Na$_{2}$La$_{2}$Ti$_{3}$O$_{10}$ in I4/mmm / r2SCAN shifted to the HSE06 gap / ordinary-ray index of refraction at a wavelength of 589 nm 2.15 / real part of the refractive index for E ∥ c at 589 nm 2.18
MgCrAs$_{2}$O$_{7}$ in P2$_{1}$/c / r2SCAN+U shifted to the HSE06 gap / index of refraction at 47° to the a-axis for a wavelength of 589 nm 1.77 / refractive index at 589 nm at 23° to the c axis 1.80 / n$_{b}$(589 nm) 1.82
PbUSn$_{2}$S$_{6}$ in R3 / r2SCAN shifted to the HSE06 gap + spin-orbit coupling / ordinary-ray index of refraction at a wavelength of 589 nm 3.43 / real part of the refractive index for E ∥ c at 589 nm 3.33
tetragonal yttrium oxyfluoride / r2SCAN shifted to the HSE06 gap / ordinary-ray index of refraction at a wavelength of 589 nm 1.81 / real part of the refractive index for E ∥ c at 589 nm 1.74 [experiment: refractive index = 1.728 (tetragonal, at 589 nm, middle principal value)]
NiSeO$_{2}$ in P1 / r2SCAN+U shifted to the HSE06 gap / refractive index at 589 nm at 28° to the c axis 2.22 / index of refraction at 40° to the a-axis for a wavelength of 589 nm 2.28 / refractive index for 589 nm light polarised at an angle of 49° to the b-axis 2.57
huntite-type terbium iron borate / r2SCAN+U shifted to the HSE06 gap / ordinary-ray index of refraction at a wavelength of 589 nm 2.00 / real part of the refractive index for E ∥ c at 589 nm 1.92
Tl$_{2}$AgCo$_{3}$F$_{12}$ in R$\bar{3}$m / r2SCAN+U shifted to the HSE06 gap / ordinary-ray index of refraction at a wavelength of 589 nm 1.75 / real part of the refractive index for E ∥ c at 589 nm 2.08
Rb2Na2CeSe4 in C2/m / r2SCAN+rVV10 shifted to the HSE06 gap / refractive index at 589 nm at 4° to the c axis 2.51 / 589 nm index of refraction with vibration direction approximately normal to (100) 2.92 / n$_{b}$(589 nm) 3.26
K$_{2}$LiMnCl$_{5}$ in Cmc2$_{1}$ / r2SCAN+U+rVV10 shifted to the HSE06 gap / refractive index along the a axis at 589 nm 1.68 / n$_{b}$(589 nm) 1.68 / real part of the refractive index for E ∥ c at 589 nm 1.69
C$_{16}$H$_{12}$BrNO$_{2}$ in P$\bar{1}$ / r2SCAN+rVV10 shifted to the HSE06 gap / refractive index for 589 nm light polarised at an angle of 45° to the b-axis 1.67 / index of refraction at 28° to the a-axis for a wavelength of 589 nm 1.88 / refractive index at 589 nm at 45° to the c axis 2.16
CsAgHfSe$_{3}$ in P2$_{1}$/m / r2SCAN+rVV10 shifted to the HSE06 gap / index of refraction at 19° to the a-axis for a wavelength of 589 nm 2.63 / refractive index at 589 nm at 42° to the c axis 2.98 / n$_{b}$(589 nm) 3.06
TlTmTe$_{2}$ in R$\bar{3}$m / r2SCAN+rVV10 shifted to the HSE06 gap / ordinary-ray index of refraction at a wavelength of 589 nm 3.33 / real part of the refractive index for E ∥ c at 589 nm 3.44
Cs$_{3}$PbCd$_{2}$Cl$_{9}$ in P$\bar{3}$m1 / r2SCAN+rVV10 shifted to the HSE06 gap / ordinary-ray index of refraction at a wavelength of 589 nm 1.88 / real part of the refractive index for E ∥ c at 589 nm 1.89
Ba$_{3}$NiSb$_{2}$O$_{9}$ in P$\bar{3}$m1 / r2SCAN+U shifted to the HSE06 gap / ordinary-ray index of refraction at a wavelength of 589 nm 2.12 / real part of the refractive index for E ∥ c at 589 nm 2.15
VF4 in Cmmm / r2SCAN+U+rVV10 shifted to the HSE06 gap / refractive index along the a axis at 589 nm 1.52 / n$_{b}$(589 nm) 1.89 / real part of the refractive index for E ∥ c at 589 nm 1.65
Sc2OSe2 in C2/m / r2SCAN shifted to the HSE06 gap / refractive index at 589 nm at 50° to the c axis 2.48 / index of refraction at 19° to the a-axis for a wavelength of 589 nm 2.80 / n$_{b}$(589 nm) 3.06
Ca2IBr3 in R-3m / r2SCAN+rVV10 shifted to the HSE06 gap / ordinary-ray index of refraction at a wavelength of 589 nm 1.85 / real part of the refractive index for E ∥ c at 589 nm 1.83
CsHgPuSe$_{3}$ in Cmcm / r2SCAN+rVV10 shifted to the HSE06 gap / refractive index along the a axis at 589 nm 2.91 / n$_{b}$(589 nm) 2.45 / real part of the refractive index for E ∥ c at 589 nm 2.86
AgCoSe$_{2}$ in R$\bar{3}$m / r2SCAN shifted to the HSE06 gap / ordinary-ray index of refraction at a wavelength of 589 nm 4.48 / real part of the refractive index for E ∥ c at 589 nm 4.74
W$_{2}$MoTe$_{2}$S$_{4}$ in P$\bar{6}$m2 / r2SCAN+rVV10 shifted to the HSE06 gap / ordinary-ray index of refraction at a wavelength of 589 nm 4.57 / real part of the refractive index for E ∥ c at 589 nm 3.44
BaMn$_{3}$(PO$_{4}$)$_{3}$ in Imma / r2SCAN+U shifted to the HSE06 gap / refractive index along the a axis at 589 nm 1.36 / n$_{b}$(589 nm) 1.74 / real part of the refractive index for E ∥ c at 589 nm 1.72
dolomite calcium magnesium carbonate in R$\bar{3}$ / r2SCAN shifted to the HSE06 gap / ordinary-ray index of refraction at a wavelength of 589 nm 1.70 / real part of the refractive index for E ∥ c at 589 nm 1.52 [experiment: refractive index = 1.679 (dolomite, at 589 nm, in the basal plane), refractive index = 1.5 (dolomite, single crystal, at 589 nm, along c, 298 K)]
CoCr$_{3}$(PO$_{4}$)$_{4}$ in Pm / r2SCAN+U shifted to the HSE06 gap / n$_{b}$(589 nm) 1.94 / index of refraction at 39° to the a-axis for a wavelength of 589 nm 2.00 / refractive index at 589 nm at 40° to the c axis 2.17
Bi2ZnPdO6 in R3 / r2SCAN shifted to the HSE06 gap / ordinary-ray index of refraction at a wavelength of 589 nm 3.22 / real part of the refractive index for E ∥ c at 589 nm 3.01
C16H16BrNO2 in P-1 / r2SCAN+rVV10 shifted to the HSE06 gap / refractive index at 589 nm at 31° to the c axis 1.66 / index of refraction at 22° to the a-axis for a wavelength of 589 nm 1.83 / refractive index for 589 nm light polarised at an angle of 29° to the b-axis 1.91
Cs$_{3}$La$_{2}$DyS$_{6}$ in C2/m / r2SCAN+rVV10 shifted to the HSE06 gap / refractive index along c* at a wavelength of 589 nm 2.19 / n$_{b}$(589 nm) 2.28 / refractive index along the a axis at 589 nm 2.28
calcium cyanamide (CaCN$_{2}$) in R$\bar{3}$m / r2SCAN shifted to the HSE06 gap / ordinary-ray index of refraction at a wavelength of 589 nm 1.65 / real part of the refractive index for E ∥ c at 589 nm 2.26
C$_{7}$H$_{5}$FN$_{2}$S in P2$_{1}$/c / r2SCAN+rVV10 shifted to the HSE06 gap / n$_{b}$(589 nm) 1.72 / n (λ = 589 nm, E nearly ⊥ ab) 1.95 / index of refraction at 8° to the a-axis for a wavelength of 589 nm 2.22
C$_{12}$H$_{12}$N$_{2}$Te$_{2}$ in P$\bar{1}$ / r2SCAN+rVV10 shifted to the HSE06 gap / refractive index for 589 nm light polarised at an angle of 15° to the b-axis 1.80 / index of refraction at 27° to the a-axis for a wavelength of 589 nm 2.36 / refractive index at 589 nm at 21° to the c axis 2.43
Na3GaS3 in P21/c / r2SCAN shifted to the HSE06 gap / n$_{b}$(589 nm) 2.03 / index of refraction at 51° to the a-axis for a wavelength of 589 nm 2.05 / refractive index at 589 nm at 22° to the c axis 2.06
Tl$_{2}$In$_{2}$TeSe$_{3}$ in Fmm2 / r2SCAN+rVV10 shifted to the HSE06 gap / refractive index along the a axis at 589 nm 3.61 / n$_{b}$(589 nm) 3.66 / real part of the refractive index for E ∥ c at 589 nm 3.73
Ca$_{3}$Ga$_{2}$O$_{6}$ in I4/mmm / r2SCAN shifted to the HSE06 gap / ordinary-ray index of refraction at a wavelength of 589 nm 1.91 / real part of the refractive index for E ∥ c at 589 nm 1.89